Relaxed structures from a DFT study of these cases:
- S in place of one Si atom in the top plane of the Si/Ti-terminated TiSi(210) surface; axes b < c < a
- S in place of one Si atom 0.7 Å below the Si/Ti-terminated TiSi(210) surface; axes b < c < a
- S in place of one Si atom 3.4 Å below the Si/Ti-terminated TiSi(210) surface; axes b < c < a
- S in place of one Si atom 5.0 Å below the Si/Ti-terminated TiSi(210) surface; axes b < c < a

They can include metastable forms, forms that only their symmetry keeps from distorting, and reference structures, such as a clean host or a free molecule. Many lattices were held, and may come from another functional. Learned potentials proposed many of the starting structures, and made any amorphous part.

A slab (1 S, 39 Si and 40 Ti atoms), relaxed in rev-vdW-DF2 with the first 24 atoms held:
80
Lattice="10.9641 0 0 -4.5495 8.8918 0 0 0 24" pbc="T T F"
Si 2.249 3.132 5.5
Si 7.063 4.437 5.5
Si -0.026 7.578 5.5
Si 4.788 8.883 5.5
Ti 0.701 1.08 5.642
Ti 4.493 4.382 5.642
Ti -1.574 5.526 5.642
Ti 2.218 8.828 5.642
Ti 3.853 1.25 6.136
Ti 8.75 2.393 6.136
Ti 1.578 5.696 6.136
Ti 6.475 6.839 6.136
Si 6.18 2.338 6.278
Si 0.03 3.644 6.278
Si 3.905 6.785 6.278
Si -2.245 8.089 6.278
Si -0.157 1.901 7.926
Si 4.657 3.206 7.926
Si -2.432 6.347 7.926
Si 2.382 7.652 7.926
Ti 2.087 3.151 8.068
Ti 6.984 4.295 8.068
Ti -0.188 7.597 8.068
Ti 4.709 8.741 8.068
Ti 1.443 0.029 8.577
Ti 6.349 1.152 8.579
Ti -0.833 4.474 8.577
Ti 4.075 5.596 8.572
Si 3.769 1.114 8.693
Si 8.591 2.405 8.701
Si 1.496 5.557 8.698
Si 6.316 6.853 8.697
Si 8.409 0.678 10.371
Si 2.264 1.976 10.37
Si 6.135 5.123 10.359
Si -0.011 6.42 10.366
Ti -0.312 1.917 10.495
Ti 4.587 3.066 10.492
Ti -2.586 6.367 10.492
Ti 2.311 7.513 10.493
Ti 7.744 3.24 10.978
Ti 1.684 4.384 10.978
Ti 5.473 7.687 10.972
Ti -0.59 8.833 10.962
Si -0.886 4.319 11.142
Si 3.922 5.638 11.141
Si -3.164 8.769 11.142
Si 6.196 1.197 11.156
Si -0.144 0.769 12.762
Si 3.754 3.869 12.755
Si -2.406 5.218 12.753
Si 1.477 8.317 12.752
Ti 5.971 5.172 12.945
Ti 8.235 0.713 12.971
Ti 2.203 1.801 12.968
Ti -0.065 6.246 12.956
Ti -0.741 3.152 13.444
Ti 3.06 6.435 13.438
Ti -3.02 7.597 13.436
Ti 5.326 1.989 13.486
Si 7.631 3.154 13.535
Si 5.35 7.601 13.538
Si -0.74 8.754 13.512
Si 1.553 4.321 13.552
Ti -0.205 0.62 15.274
Ti 3.633 3.876 15.261
Si 6.228 4.023 15.346
Ti -2.45 5.077 15.264
Ti 1.317 8.334 15.252
Si -0.952 7.156 15.415
Si 3.904 8.373 15.442
Si 1.328 2.698 15.457
Ti 2.998 0.806 15.664
Ti 7.8 1.908 15.681
Ti 0.68 5.246 15.695
Ti 5.603 6.386 15.695
S 5.244 1.691 16.045
Si -0.938 3.15 16.103
Si 2.977 6.256 16.095
Si -3.182 7.639 16.106

A slab (1 S, 39 Si and 40 Ti atoms), relaxed in rev-vdW-DF2 with the first 24 atoms held:
80
Lattice="10.9641 0 0 -4.5495 8.8918 0 0 0 24" pbc="T T F"
Si 2.249 3.132 5.5
Si 7.063 4.437 5.5
Si -0.026 7.578 5.5
Si 4.788 8.883 5.5
Ti 0.701 1.08 5.642
Ti 4.493 4.382 5.642
Ti -1.574 5.526 5.642
Ti 2.218 8.828 5.642
Ti 3.853 1.25 6.136
Ti 8.75 2.393 6.136
Ti 1.578 5.696 6.136
Ti 6.475 6.839 6.136
Si 6.18 2.338 6.278
Si 0.03 3.644 6.278
Si 3.905 6.785 6.278
Si -2.245 8.089 6.278
Si -0.157 1.901 7.926
Si 4.657 3.206 7.926
Si -2.432 6.347 7.926
Si 2.382 7.652 7.926
Ti 2.087 3.151 8.068
Ti 6.984 4.295 8.068
Ti -0.188 7.597 8.068
Ti 4.709 8.741 8.068
Ti 1.443 0.031 8.569
Ti 6.351 1.15 8.574
Ti -0.832 4.474 8.578
Ti 4.077 5.598 8.574
Si 3.77 1.113 8.692
Si 8.591 2.408 8.702
Si 1.499 5.556 8.701
Si 6.318 6.853 8.699
Si 8.413 0.681 10.372
Si 2.264 1.984 10.362
Si 6.137 5.121 10.367
Si -0.011 6.424 10.357
Ti -0.314 1.93 10.495
Ti 4.591 3.063 10.493
Ti -2.591 6.362 10.498
Ti 2.312 7.516 10.5
Ti 7.75 3.243 10.985
Ti 1.678 4.389 10.989
Ti 5.474 7.687 10.972
Ti -0.588 8.836 10.962
Si 6.203 1.194 11.145
Si 3.925 5.64 11.144
Si -3.163 8.778 11.125
Si -0.892 4.333 11.15
Si -0.142 0.767 12.756
Si 3.753 3.878 12.756
Si -2.384 5.251 12.807
Si 1.471 8.333 12.78
Ti 2.202 1.815 12.948
Ti -0.04 6.254 12.902
Ti 8.237 0.728 12.971
Ti 5.976 5.156 12.956
Ti 5.345 2.003 13.434
Ti -0.714 3.156 13.439
Ti 3.052 6.433 13.438
Ti -3.05 7.615 13.388
Si 5.338 7.597 13.54
Si -0.743 8.734 13.523
Si 7.661 3.174 13.56
Si 1.556 4.331 13.582
Ti -0.193 0.625 15.267
Ti 3.659 3.899 15.265
Ti -2.369 5.18 15.333
Ti 1.22 8.289 15.316
Si 3.876 8.353 15.429
Si 1.397 2.672 15.464
Si 6.262 3.927 15.453
Ti 3.031 0.635 15.709
Ti 7.922 1.913 15.704
Ti 0.649 5.307 15.727
Ti 5.575 6.341 15.682
Si -3.255 7.596 16.018
Si 5.277 1.834 16.07
Si -0.858 3.165 16.106
Si 2.992 6.243 16.093
S -0.703 7.126 16.425

A slab (1 S, 39 Si and 40 Ti atoms), relaxed in rev-vdW-DF2 with the first 24 atoms held:
80
Lattice="10.9641 0 0 -4.5495 8.8918 0 0 0 24" pbc="T T F"
Si 2.249 3.132 5.5
Si 7.063 4.437 5.5
Si -0.026 7.578 5.5
Si 4.788 8.883 5.5
Ti 0.701 1.08 5.642
Ti 4.493 4.382 5.642
Ti -1.574 5.526 5.642
Ti 2.218 8.828 5.642
Ti 3.853 1.25 6.136
Ti 8.75 2.393 6.136
Ti 1.578 5.696 6.136
Ti 6.475 6.839 6.136
Si 6.18 2.338 6.278
Si 0.03 3.644 6.278
Si 3.905 6.785 6.278
Si -2.245 8.089 6.278
Si -0.157 1.901 7.926
Si 4.657 3.206 7.926
Si -2.432 6.347 7.926
Si 2.382 7.652 7.926
Ti 2.087 3.151 8.068
Ti 6.984 4.295 8.068
Ti -0.188 7.597 8.068
Ti 4.709 8.741 8.068
Ti 1.44 0.027 8.572
Ti 6.351 1.151 8.568
Ti -0.831 4.474 8.587
Ti 4.075 5.595 8.573
Si 3.765 1.115 8.68
Si 8.591 2.407 8.7
Si 1.494 5.558 8.703
Si 6.316 6.85 8.698
Si 8.41 0.676 10.368
Si 2.259 1.98 10.355
Si 6.135 5.117 10.368
Si -0.009 6.42 10.388
Ti -0.317 1.926 10.498
Ti 4.585 3.06 10.488
Ti -2.589 6.363 10.502
Ti 2.312 7.508 10.495
Ti -0.587 8.836 10.928
Ti 7.755 3.241 10.981
Ti 1.677 4.385 10.983
Ti 5.472 7.681 10.969
Si 6.202 1.191 11.133
Si 3.92 5.635 11.142
Si -3.166 8.773 11.132
Si -0.889 4.33 11.163
Si -0.159 0.751 12.754
Si 3.741 3.867 12.751
Si -2.427 5.217 12.786
Si 1.461 8.313 12.753
Ti 2.163 1.824 12.939
Ti 8.225 0.701 12.966
Ti 5.956 5.138 12.961
Ti -0.114 6.269 13.047
Ti 5.339 1.992 13.425
Ti -0.735 3.138 13.449
Ti 3.045 6.419 13.439
Ti -3.056 7.596 13.411
Si -0.765 8.801 13.431
Si 5.334 7.577 13.536
Si 7.641 3.145 13.551
Si 1.537 4.324 13.56
Ti -0.213 0.603 15.266
Ti 3.632 3.863 15.259
Ti -2.406 5.116 15.309
Ti 1.279 8.294 15.264
Si 3.888 8.326 15.429
Si 1.382 2.63 15.459
Si 6.229 3.888 15.451
Ti 3 0.615 15.644
Ti 7.9 1.88 15.686
Ti 0.716 5.184 15.744
Ti 5.58 6.309 15.675
S -0.734 6.99 15.705
Si 5.255 1.785 16.073
Si -0.881 3.142 16.119
Si 2.994 6.222 16.108
Si -3.315 7.603 16.095

A slab (1 S, 39 Si and 40 Ti atoms), relaxed in rev-vdW-DF2 with the first 24 atoms held:
80
Lattice="10.9641 0 0 -4.5495 8.8918 0 0 0 24" pbc="T T F"
Si 2.249 3.132 5.5
Si 7.063 4.437 5.5
Si -0.026 7.578 5.5
Si 4.788 8.883 5.5
Ti 0.701 1.08 5.642
Ti 4.493 4.382 5.642
Ti -1.574 5.526 5.642
Ti 2.218 8.828 5.642
Ti 3.853 1.25 6.136
Ti 8.75 2.393 6.136
Ti 1.578 5.696 6.136
Ti 6.475 6.839 6.136
Si 6.18 2.338 6.278
Si 0.03 3.644 6.278
Si 3.905 6.785 6.278
Si -2.245 8.089 6.278
Si -0.157 1.901 7.926
Si 4.657 3.206 7.926
Si -2.432 6.347 7.926
Si 2.382 7.652 7.926
Ti 2.087 3.151 8.068
Ti 6.984 4.295 8.068
Ti -0.188 7.597 8.068
Ti 4.709 8.741 8.068
Ti 1.442 0.026 8.58
Ti 6.348 1.151 8.575
Ti -0.831 4.476 8.556
Ti 4.078 5.599 8.575
Si 3.767 1.111 8.693
Si 8.589 2.408 8.703
Si 1.495 5.56 8.69
Si 6.318 6.855 8.7
Si 8.396 0.676 10.366
Si 2.256 1.974 10.365
Si 6.113 5.12 10.352
Si -0.021 6.418 10.368
Ti -0.315 1.894 10.481
Ti 4.573 3.061 10.494
Ti 2.298 7.51 10.497
Ti -2.592 6.336 10.552
Ti 7.747 3.264 10.988
Ti 1.689 4.388 10.957
Ti 5.469 7.687 10.971
Ti -0.601 8.835 10.965
Si 6.19 1.196 11.148
Si -0.855 4.283 11.072
Si 3.917 5.646 11.148
Si -3.171 8.763 11.145
Si -0.169 0.796 12.761
Si 3.742 3.887 12.756
S -2.447 5.379 12.828
Si 1.437 8.312 12.755
Ti 8.216 0.684 12.962
Ti 2.173 1.824 12.955
Ti 6.005 5.157 12.96
Ti -0.15 6.251 12.956
Ti 5.291 1.979 13.439
Ti -0.8 3.214 13.405
Ti 3.045 6.442 13.44
Ti -3.042 7.636 13.446
Si 7.571 3.076 13.544
Si 1.519 4.347 13.525
Si 5.343 7.598 13.538
Si -0.762 8.78 13.543
Ti -2.515 5.092 15.2
Ti -0.233 0.64 15.263
Ti 3.582 3.913 15.261
Ti 1.303 8.348 15.268
Si 1.285 2.74 15.427
Si 6.17 3.907 15.439
Si 3.892 8.357 15.445
Si -0.982 7.189 15.483
Ti 2.913 0.832 15.68
Ti 7.843 1.898 15.692
Ti 0.642 5.279 15.663
Ti 5.573 6.344 15.675
Si 5.218 1.821 16.111
Si -0.961 3.206 16.073
Si 2.948 6.271 16.105
Si -3.235 7.63 16.1

A slab (1 S, 39 Si and 40 Ti atoms), relaxed in rev-vdW-DF2 with the first 24 atoms held:
80
Lattice="10.9641 0 0 -4.5495 8.8918 0 0 0 24" pbc="T T F"
Si 2.249 3.132 5.5
Si 7.063 4.437 5.5
Si -0.026 7.578 5.5
Si 4.788 8.883 5.5
Ti 0.701 1.08 5.642
Ti 4.493 4.382 5.642
Ti -1.574 5.526 5.642
Ti 2.218 8.828 5.642
Ti 3.853 1.25 6.136
Ti 8.75 2.393 6.136
Ti 1.578 5.696 6.136
Ti 6.475 6.839 6.136
Si 6.18 2.338 6.278
Si 0.03 3.644 6.278
Si 3.905 6.785 6.278
Si -2.245 8.089 6.278
Si -0.157 1.901 7.926
Si 4.657 3.206 7.926
Si -2.432 6.347 7.926
Si 2.382 7.652 7.926
Ti 2.087 3.151 8.068
Ti 6.984 4.295 8.068
Ti -0.188 7.597 8.068
Ti 4.709 8.741 8.068
Ti 1.436 0.027 8.577
Ti 6.342 1.151 8.574
Ti -0.84 4.468 8.577
Ti 4.068 5.603 8.624
Si 3.761 1.119 8.701
Si 8.586 2.397 8.693
Si 1.47 5.556 8.674
Si 6.313 6.845 8.7
Si 8.396 0.658 10.365
Si 2.25 1.977 10.373
Si 6.219 5.097 10.356
Si -0.014 6.421 10.368
Ti -0.327 1.907 10.491
Ti 4.553 3.129 10.502
Ti -2.572 6.366 10.491
Ti 2.292 7.507 10.479
Ti 7.767 3.21 10.974
Ti 1.713 4.409 10.966
Ti 5.429 7.628 10.977
Ti -0.615 8.83 10.972
Si 6.168 1.201 11.135
Si -0.877 4.316 11.142
S 3.809 5.715 11.089
Si -3.19 8.755 11.134
Si -0.166 0.75 12.747
Si -2.439 5.192 12.748
Si 1.46 8.298 12.743
Si 3.74 3.782 12.826
Ti 5.913 5.151 12.925
Ti 8.22 0.692 12.958
Ti 2.166 1.777 12.969
Ti -0.099 6.239 12.962
Ti -0.757 3.135 13.431
Ti 3.058 6.403 13.378
Ti -3.028 7.58 13.427
Ti 5.339 1.946 13.457
Si 7.612 3.14 13.537
Si 1.533 4.311 13.537
Si -0.749 8.758 13.54
Si 5.345 7.592 13.554
Ti -0.222 0.614 15.258
Ti 3.586 3.886 15.291
Ti -2.496 5.062 15.258
Ti 1.316 8.335 15.253
Si 6.171 3.892 15.436
Si -0.973 7.15 15.44
Si 3.899 8.343 15.442
Si 1.298 2.701 15.458
Ti 2.934 0.797 15.688
Ti 7.86 1.885 15.672
Ti 0.66 5.246 15.674
Ti 5.584 6.324 15.678
Si 5.237 1.803 16.12
Si -0.945 3.168 16.1
Si 2.958 6.258 16.077
Si -3.22 7.609 16.097
